monoclinic Te2I (space group C2/m) by PBEsol+D3(BJ) (remark: doubtful: it includes the strain energy of another functional's geometry) → formation energy -0.17 eV per atom
trigonal scandium oxide Sc2O (space group P-3m1) by GGA-PBEsol → formation energy -2.05 eV per atom